formula & space group & theory & result \\
\hline
ScMg$_4$ & #166 & DFT-PBEsol & logarithmic mean energy of the phonons that couple 13.9 meV; product of λ and the phonons' mean square energy 106 meV² \\
anatase IrO$_2$ & - & DFT-PBEsol & logarithmic mean energy of the phonons that couple 32.1 meV; London penetration depth without defects 60 nm; coherence length without defects 1214 nm; product of λ and the phonons' mean square energy 721 meV² \\
ScHf3Ti2C & R3m & DFT-PBEsol & logarithmic mean energy of the phonons that couple 15.6 meV; London penetration depth without defects 82 nm; coherence length without defects 574 nm; product of λ and the phonons' mean square energy 212 meV² \\
NaLi$_2$ & #227 & DFT-PBEsol & logarithmic mean energy of the phonons that couple 17.8 meV; product of λ and the phonons' mean square energy 121 meV² \\
BaCuSi & #194 & DFT-PBEsol & logarithmic mean energy of the phonons that couple 13.5 meV; London penetration depth without defects 53 nm; coherence length without defects 504 nm; spread of the superconducting gap over the Fermi surface 63 %; product of λ and the phonons' mean square energy 165 meV² \\
LaRhP & #187 & DFT-PBEsol & logarithmic mean energy of the phonons that couple 10.5 meV; London penetration depth without defects 69 nm; coherence length without defects 22 nm; spread of the superconducting gap over the Fermi surface 36 %; product of λ and the phonons' mean square energy 257 meV² \\
CsCl-type LiPd & - & DFT-PBEsol & logarithmic mean energy of the phonons that couple 12.3 meV; product of λ and the phonons' mean square energy 77 meV² \\
Th$_2$PbSb & #166 & DFT-PBEsol & logarithmic mean energy of the phonons that couple 9.9 meV; product of λ and the phonons' mean square energy 35 meV² \\
Ba$_2$Rh$_3$Cd & #166 & DFT-PBEsol & logarithmic mean energy of the phonons that couple 8.5 meV; London penetration depth without defects 88 nm; coherence length without defects 485 nm; spread of the superconducting gap over the Fermi surface 154 %; product of λ and the phonons' mean square energy 45 meV² \\
SrCaHg$_4$ & #191 & DFT-PBEsol & logarithmic mean energy of the phonons that couple 5.5 meV; London penetration depth without defects 54 nm; coherence length without defects 1242 nm; product of λ and the phonons' mean square energy 34 meV² \\
SrMo2N2 & P-3m1 & DFT-PBEsol & logarithmic mean energy of the phonons that couple 31.0 meV; London penetration depth without defects 109 nm; coherence length without defects 1147 nm; product of λ and the phonons' mean square energy 714 meV² \\
NbC & #166 & DFT-PBEsol & logarithmic mean energy of the phonons that couple 29.2 meV; London penetration depth without defects 68 nm; coherence length without defects 11 nm; spread of the superconducting gap over the Fermi surface 17 %; product of λ and the phonons' mean square energy 1667 meV² \\
ThBi$_2$ & #129 & DFT-PBEsol & logarithmic mean energy of the phonons that couple 8.8 meV; product of λ and the phonons' mean square energy 28 meV² \\
Ba$_2$SrCa & #225 & DFT-PBEsol & logarithmic mean energy of the phonons that couple 4.6 meV; product of λ and the phonons' mean square energy 13 meV² \\
La$_4$InAl$_3$ & #38 & DFT-PBEsol & logarithmic mean energy of the phonons that couple 11.0 meV; product of λ and the phonons' mean square energy 54 meV² \\
LaMg2Al & F-43m & DFT-PBEsol & logarithmic mean energy of the phonons that couple 12.7 meV; product of λ and the phonons' mean square energy 70 meV² \\
MoRe & Pm-3m & DFT-PBEsol & logarithmic mean energy of the phonons that couple 12.8 meV; London penetration depth without defects 34 nm; coherence length without defects 17 nm; spread of the superconducting gap over the Fermi surface 31 %; product of λ and the phonons' mean square energy 377 meV² \\
Zr4CN3 & P4/mmm & DFT-PBEsol & logarithmic mean energy of the phonons that couple 33.9 meV; London penetration depth without defects 35 nm; coherence length without defects 125 nm; spread of the superconducting gap over the Fermi surface 53 %; product of λ and the phonons' mean square energy 1137 meV² \\
Ti$_3$C$_2$O & #194 & DFT-PBEsol & logarithmic mean energy of the phonons that couple 37.1 meV; product of λ and the phonons' mean square energy 589 meV² \\
Ba5SrPtHg2 & I4mm & DFT-PBEsol & logarithmic mean energy of the phonons that couple 5.6 meV; product of λ and the phonons' mean square energy 16 meV² \\
CsCl-type LiPb & - & DFT-PBEsol & logarithmic mean energy of the phonons that couple 6.2 meV; London penetration depth without defects 28 nm; coherence length without defects 423 nm; spread of the superconducting gap over the Fermi surface 34 %; product of λ and the phonons' mean square energy 106 meV² \\
TiNbIn & #194 & DFT-PBEsol & logarithmic mean energy of the phonons that couple 17.5 meV; product of λ and the phonons' mean square energy 143 meV² \\
Zr$_3$GaH & #221 & DFT-PBEsol & logarithmic mean energy of the phonons that couple 16.6 meV; London penetration depth without defects 61 nm; coherence length without defects 105 nm; spread of the superconducting gap over the Fermi surface 27 %; product of λ and the phonons' mean square energy 340 meV² \\
ScMo$_2$GaB$_4$ & #187 & DFT-PBEsol & logarithmic mean energy of the phonons that couple 28.5 meV; product of λ and the phonons' mean square energy 458 meV² \\
NaSn$_2$Sb$_2$ & #166 & DFT-PBEsol & logarithmic mean energy of the phonons that couple 6.1 meV; London penetration depth without defects 84 nm; coherence length without defects 159 nm; spread of the superconducting gap over the Fermi surface 33 %; product of λ and the phonons' mean square energy 68 meV² \\
LuYRh$_2$ & #225 & DFT-PBEsol & logarithmic mean energy of the phonons that couple 10.4 meV; product of λ and the phonons' mean square energy 17 meV² \\
TaNb$_2$Sn & #131 & DFT-PBEsol & logarithmic mean energy of the phonons that couple 12.1 meV; London penetration depth without defects 86 nm; coherence length without defects 9 nm; spread of the superconducting gap over the Fermi surface 41 %; product of λ and the phonons' mean square energy 319 meV² \\
ThSnH & #63 & DFT-PBEsol & logarithmic mean energy of the phonons that couple 17.5 meV; London penetration depth without defects 51 nm; coherence length without defects 203 nm; spread of the superconducting gap over the Fermi surface 50 %; product of λ and the phonons' mean square energy 990 meV²; thermodynamic critical field at 0 K 24 mT \\
CaPdN & #131 & DFT-PBEsol & logarithmic mean energy of the phonons that couple 24.7 meV; product of λ and the phonons' mean square energy 192 meV² \\
β-tin-type InSb & #119 & DFT-PBEsol & logarithmic mean energy of the phonons that couple 5.9 meV; London penetration depth without defects 35 nm; coherence length without defects 192 nm; spread of the superconducting gap over the Fermi surface 110 %; product of λ and the phonons' mean square energy 68 meV² \\
Ba$_2$Cu$_2$Se & #166 & DFT-PBEsol & logarithmic mean energy of the phonons that couple 10.0 meV; product of λ and the phonons' mean square energy 37 meV² \\
Li$_2$AgIn & #216 & DFT-PBEsol & logarithmic mean energy of the phonons that couple 12.1 meV; London penetration depth without defects 31 nm; coherence length without defects 7611 nm; product of λ and the phonons' mean square energy 169 meV² \\